Calculated properties

[HSE06-D3(BJ)//r2SCAN+rVV10] Si(111), with one H on each top Si atom, etch step (*Si)GeHCl2 + HF(g) → *SiH + GeHCl2F(g) (HF breaking the last Ge-Si back bond), 1.15 nm² cell (remark: its k-points omit Γ, so the gap may be too wide): E_LUMO − E_vac of the slab (after the step, any gaseous product desorbed) = -3.46 eV
[HSE06-D3(BJ)//r2SCAN+rVV10] Ge(100)-(2×1):H with one H per dimer atom, etch step (*Ge)2(*GeH)GeH + MeOH(g) → (*Ge)2(*GeH)Ge(OCH3) + H2(g) (MeOH replacing H), 1.28 nm² cell (remark: its k-points omit Γ, so the gap may be too wide): E_LUMO − E_vac of the slab (after the step, any gaseous product desorbed) = -3.46 eV
[r2SCAN+rVV10] Si0.5Ge0.5(100), with OH on each dimer's Si and H on its Ge, on alternate sides of the row, etch step (*Ge)(*GeH)(*Si)Si(OH) + HF(g) + HF(g) → (*GeH)(*Si)SiF(OH) + *GeH + HF(g) (HF breaking the Si-Ge back bond, with a second HF as the proton's relay), at the Si that starts bonded to O at 1.66, Si at 2.36, Ge at 2.39 and Ge at 2.47 Å, whose 2.39 Å bond breaks, 1.22 nm² cell (remark: its k-points omit Γ, so the gap may be too wide; one random arrangement of the alloy): E_LUMO − E_vac of the slab (after the step, any gaseous product desorbed) = -3.25 eV
[HSE06-D3(BJ)//r2SCAN+rVV10] hydroxylated α-cristobalite SiO2(101) (single silanols, 4.9 OH/nm²), reaction O-SiH2(NEt2)* + NH2 → O-SiH2(NEtCHMe)* + NH3 (hydrogen abstraction by a radical; following O-H* + SiH2(NEt2)2 → O-SiH2(NEt2)* + HNEt2; the grafted Si is bonded to one O of the surface), 1.63 nm² cell: vacuum-referenced LUMO level of the slab after the step and desorption of any gaseous product = -1.20 eV